Computed values

- GaInS₂, nanosheet: HSE06@PBE EA 3.9 eV
- tetragonal BaO2 (space group I4/mmm), (001) surface, 16.9 Å film: HSE06@PBE EA 1.7 eV
- 3R-MoSe2 (space group R3m), sheet, 1 layer: r2SCAN+rVV10 EA 3.9 eV
- Ca4SiGe (space group P4/mmm), (101) surface, 12.3 Å film: PBE0@PBE EA 1.6 eV
- AlGa₂NP₂, (010) thin film, ca. 7 Å thick, in the ordered crystal's own setting: PBE EA 3.8 eV
- (100) monoclinic HfNNbO₃ surface (space group No. 4), film 9.9 angstroms in thickness: r²SCAN EA 4.4 eV
- Al2NP (space group R3m), (11-20) surface, 3.5 Å film: PBEsol EA 3.3 eV
- monoclinic SSeSn (space group No. 11), nanosheet, 2-layer stack: r2SCAN+rVV10 EA 5.3 eV
- (100) orthorhombic As₃In₅Sb₂ surface (space group No. 44), film 4.5 angstroms in thickness: LDA EA 3.8 eV
- (100) tetragonal zirconium(IV) oxide surface, film 9.0 angstroms in thickness: PBE+D2 EA 2.1 eV; vs measured: ZrO2 (phase not stated): electron affinity = 2.5 eV
- BaH2 (space group Pnma), (001) surface, 15.5 Å film: PBE EA 1.0 eV
- La2SSe2 (space group P-6m2), (11-20) surface, 4.6 Å film: PBEsol EA 3.7 eV
- (11-20) wurtzite GeSi surface, 3.9 Å thick hydrogen-passivated film: PBE EA 2.6 eV
- (100) rutile tin(IV) oxide surface, film 11.9 angstroms in thickness: PBEsol EA 6.6 eV; vs measured: SnO2 (rutile, P42/mnm): electron affinity = 4.5 eV (approximate, from conduction band minimum versus vacuum)
- (010) orthorhombic AlGa₂N₃ surface (space group No. 44), film 18.9 angstroms in thickness: HSE06@PBE EA 3.3 eV
- Cl₃I₅In₈, nanosheet: PBE (remark: doubtful) EA 2.8 eV
- monoclinic LaTaO₄ (lanthanum orthotantalate) (space group No. 15), (010) surface, film 11.4 angstroms in thickness: PBEsol EA 3.0 eV
- (11-20) rhombohedral KS₂Y surface (space group No. 166), film 10.1 angstroms in thickness: PBE EA 2.4 eV
- (0001) rhombohedral AlCoO₃ surface (space group No. 148), film 8.6 angstroms in thickness: LDA EA 5.3 eV
- (110) zinc-blende gallium monophosphide surface (space group No. 216), film 7.7 angstroms in thickness: PBEsol EA 4.2 eV; vs measured: electron affinity = 3.45 eV (single crystal, (110) face, cleaved surface, approximate preliminary value, photoemission)
- MnBi2Te4 (space group R-3m), sheet, 1 layer: LDA EA 4.2 eV
- InTe (indium(II) telluride), nanosheet: PBEsol EA 3.8 eV
- HfSSe (space group C2/m), sheet, 2 layers: PBE+D3(BJ) EA 5.2 eV
- CaCN2 (space group R-3m), (11-20) surface, 7.4 Å film: PBE EA 1.7 eV